We ran PBEsol on Si: silicon with 2 B and 1 N added, and 2 Si removed, in charge state −1, structure 819060 and found that its energy difference ΔE with respect to the starting configuration is -0.37 eV.